Simulation summary

When Ti2VCN2 [I4mm, no. 107] is calculated with DFT (PBEsol), the in-plane ρλ product is 6.297 10⁻¹⁶ Ω m², the ρ0 × λ (∥ c) is 17.44 10⁻¹⁶ Ω m², the Poisson's ratio (Hill) is 0.217, the polycrystalline longitudinal sound velocity is 10.15 km/s, the vt (polycrystal) is 6.104 km/s and the θD from the mean sound velocity is 959.9 K.
We ran r2SCAN meta-GGA on body-centered cubic Rb (+1.6% biaxial strain in the (001) plane, other dimensions held) and found that its in-plane ρλ product is 27.08 10⁻¹⁶ Ω m², its ρ0 × λ (∥ c) is 27.24 10⁻¹⁶ Ω m², its E_strain is 0.762 meV per atom and its average in-plane stress (σxx + σyy)/2 (tensile > 0) is 0.080 GPa.
When delta-TiN (+1.2% uniaxial strain along [001]) is calculated with r2SCAN meta-GGA, the in-plane ρλ product is 5.974 10⁻¹⁶ Ω m², the ρ0 × λ (∥ c) is 6.056 10⁻¹⁶ Ω m², the E_strain is 2.444 meV per atom and the uniaxial stress (tension positive) is 6.629 GPa.
We ran r2SCAN meta-GGA on CuAl3 [I4/mmm, no. 139] and found that its in-plane ρλ product is 5.932 10⁻¹⁶ Ω m² and its ρ0 × λ (∥ c) is 6.606 10⁻¹⁶ Ω m².
When AlB2-type TaB2 [P6/mmm] is calculated with r2SCAN meta-GGA, the in-plane ρλ product is 5.807 10⁻¹⁶ Ω m² and the ρ0 × λ (∥ c) is 5.431 10⁻¹⁶ Ω m².
When TiRuPtSi2 [I-4m2, no. 119] is calculated with DFT (PBEsol), the in-plane ρλ product is 15.25 10⁻¹⁶ Ω m², the ρ0 × λ (∥ c) is 8.845 10⁻¹⁶ Ω m², the Poisson's ratio (Hill) is 0.343, the polycrystalline longitudinal sound velocity is 5.741 km/s, the vt (polycrystal) is 2.804 km/s and the θD from the mean sound velocity is 380.9 K.
We ran DFT (PBEsol) on tetragonal Pt2Si (at 1.5 GPa) and found that its in-plane ρλ product is 17.42 10⁻¹⁶ Ω m² and its ρ0 × λ (∥ c) is 6.211 10⁻¹⁶ Ω m².
When AgCuTi2 [P3m1, no. 156] (on the lattice of AgCuAl2) is calculated with DFT (PBEsol), the in-plane ρλ product is 21.64 10⁻¹⁶ Ω m² and the ρ0 × λ (∥ c) is 22.88 10⁻¹⁶ Ω m².
When D03 Cu3Al (+0.8% biaxial strain in the (001) plane) is calculated with DFT (PBEsol), the in-plane ρλ product is 7.078 10⁻¹⁶ Ω m², the ρ0 × λ (∥ c) is 7.112 10⁻¹⁶ Ω m², the E_strain is 0.114 meV per atom and the average in-plane stress (σxx + σyy)/2 (tensile > 0) is 0.260 GPa.
We ran r2SCAN meta-GGA on Ta2HfC3 [I4/mmm, no. 139] and found that its in-plane ρλ product is 9.547 10⁻¹⁶ Ω m², its ρ0 × λ (∥ c) is 8.652 10⁻¹⁶ Ω m², its Poisson's ratio (Hill) is 0.206, its polycrystalline longitudinal sound velocity is 6.613 km/s, its vt (polycrystal) is 4.023 km/s and its θD from the mean sound velocity is 586.1 K.
We ran DFT (PBE) on fcc Al (+0.75% biaxial strain in the (001) plane) and found that its in-plane ρλ product is 4.915 10⁻¹⁶ Ω m² and its ρ0 × λ (∥ c) is 5.071 10⁻¹⁶ Ω m².
When TiHfC2 [P4/mmm, no. 123] is calculated with DFT-LDA, the in-plane ρλ product is 25.46 10⁻¹⁶ Ω m² and the ρ0 × λ (∥ c) is 24.13 10⁻¹⁶ Ω m².
When Cu [Fm-3m] (+1.6% biaxial strain in the (001) plane) is calculated with RPBE, the in-plane ρλ product is 6.941 10⁻¹⁶ Ω m², the ρ0 × λ (∥ c) is 7.060 10⁻¹⁶ Ω m² and the average in-plane stress (σxx + σyy)/2 (tensile > 0) is 1.460 GPa.
When Ba2N [R-3m, no. 166] (at 2 GPa) is calculated with r2SCAN meta-GGA, the in-plane ρλ product is 24.35 10⁻¹⁶ Ω m² and the ρ0 × λ (∥ c) is 100.7 10⁻¹⁶ Ω m².
We ran r2SCAN meta-GGA on TiMoN [I41md, no. 109] and found that its in-plane ρλ product is 12.00 10⁻¹⁶ Ω m², its ρ0 × λ (∥ c) is 17.63 10⁻¹⁶ Ω m², its Poisson's ratio (Hill) is 0.305, its polycrystalline longitudinal sound velocity is 7.047 km/s, its vt (polycrystal) is 3.731 km/s and its θD from the mean sound velocity is 542.8 K.
We ran r2SCAN meta-GGA on InGaP2 [R-3m] and found that its in-plane ρλ product is 9.340 10⁻¹⁶ Ω m² and its ρ0 × λ (∥ c) is 9.569 10⁻¹⁶ Ω m².
When O1-LiTiS2 is calculated with r2SCAN meta-GGA, the in-plane ρλ product is 10.45 10⁻¹⁶ Ω m² and the ρ0 × λ (∥ c) is 80.74 10⁻¹⁶ Ω m².
When Y2C [R-3m, no. 166] is calculated with DFT (PBEsol), the in-plane ρλ product is 14.11 10⁻¹⁶ Ω m² and the ρ0 × λ (∥ c) is 33.20 10⁻¹⁶ Ω m².
We ran DFT (PBEsol) on hexagonal VB2 and found that its in-plane ρλ product is 7.566 10⁻¹⁶ Ω m² and its ρ0 × λ (∥ c) is 6.269 10⁻¹⁶ Ω m².
When W2Nb [P-3m1, no. 164] is calculated with DFT (PBEsol), the in-plane ρλ product is 7.814 10⁻¹⁶ Ω m² and the ρ0 × λ (∥ c) is 7.979 10⁻¹⁶ Ω m².
We ran r2SCAN meta-GGA on PtCoNiAl3 [P4mm] and found that its in-plane ρλ product is 12.08 10⁻¹⁶ Ω m², its ρ0 × λ (∥ c) is 13.49 10⁻¹⁶ Ω m², its Poisson's ratio (Hill) is 0.314, its polycrystalline longitudinal sound velocity is 5.890 km/s, its vt (polycrystal) is 3.067 km/s and its θD from the mean sound velocity is 440.8 K.
We ran DFT (PBEsol) on W2Al3 [I4/mmm] and found that its in-plane ρλ product is 11.26 10⁻¹⁶ Ω m², its ρ0 × λ (∥ c) is 14.75 10⁻¹⁶ Ω m² and its Poisson's ratio (Hill) is 0.323.
When TaAl [P4/mmm, no. 123] is calculated with r2SCAN meta-GGA, the in-plane ρλ product is 14.73 10⁻¹⁶ Ω m² and the ρ0 × λ (∥ c) is 8.634 10⁻¹⁶ Ω m².
When TaSiC2 [R3m, no. 160] is calculated with DFT (PBE), the in-plane ρλ product is 16.96 10⁻¹⁶ Ω m² and the ρ0 × λ (∥ c) is 12.61 10⁻¹⁶ Ω m².
When TiMoGe [R3m, no. 160] is calculated with r2SCAN meta-GGA, the in-plane ρλ product is 22.16 10⁻¹⁶ Ω m² and the ρ0 × λ (∥ c) is 27.19 10⁻¹⁶ Ω m².
We ran r2SCAN meta-GGA on Au [Fm-3m, no. 225] (-2% biaxial strain in the (001) plane) and found that its in-plane ρλ product is 8.505 10⁻¹⁶ Ω m², its ρ0 × λ (∥ c) is 8.274 10⁻¹⁶ Ω m² and its average in-plane stress (σxx + σyy)/2 (tensile > 0) is -1.914 GPa.
When Na [P63/mmc, no. 194] is calculated with DFT (PBE), the in-plane ρλ product is 13.93 10⁻¹⁶ Ω m², the ρ0 × λ (∥ c) is 13.87 10⁻¹⁶ Ω m² and the E − E_bcc is -0.29 meV per atom.
When WTaN2 [P3m1, no. 156] is calculated with DFT (PBEsol), the in-plane ρλ product is 8.648 10⁻¹⁶ Ω m² and the ρ0 × λ (∥ c) is 10.94 10⁻¹⁶ Ω m².
When SrB2 [P6/mmm, no. 191] is calculated with DFT (PBEsol), the in-plane ρλ product is 10.48 10⁻¹⁶ Ω m² and the ρ0 × λ (∥ c) is 14.72 10⁻¹⁶ Ω m².
We ran PBE+D3 on B2 AuZn [Pm-3m, no. 221] (+1% uniaxial strain along [111], other dimensions held) and found that its in-plane ρλ product is 8.367 10⁻¹⁶ Ω m², its ρ0 × λ (∥ c) is 8.124 10⁻¹⁶ Ω m², its E_strain is 0.730 meV per atom and its uniaxial stress (tension positive) is 1.554 GPa.
When TaCoCuAl [P4mm, no. 99] is calculated with r2SCAN meta-GGA, the in-plane ρλ product is 8.890 10⁻¹⁶ Ω m² and the ρ0 × λ (∥ c) is 28.06 10⁻¹⁶ Ω m².
We ran r2SCAN meta-GGA on PtTe [P-6m2, no. 187] and found that its in-plane ρλ product is 18.51 10⁻¹⁶ Ω m² and its ρ0 × λ (∥ c) is 6.619 10⁻¹⁶ Ω m².